Within r²SCAN+rVV10, a shorted capacitor of wurtzite Al0.67Sc0.33N (0001) between Mo(110) electrodes (8 cation planes thick, ordered alloy with zigzag chains of the rarer cation, bcc Mo strained to fit the film, abrupt single-domain model, with 2/3 N added for each outermost cation at its top interface, polarized toward the top interface, at the interface that the polarization points away from) (remark: not checked against measurements) is found to have an areal density of contacts from the film's N to the electrode's Mo of 19.3 per nm², a shortest length of contacts from the film's N to the electrode's Mo of 2.06 Å, a mean length of contacts from the film's N to the electrode's Mo of 2.33 Å, an areal density of contacts from the film's Al to the electrode's Mo of 13.3 per nm², a shortest length of contacts from the film's Al to the electrode's Mo of 2.66 Å and a mean length of contacts from the film's Al to the electrode's Mo of 2.92 Å.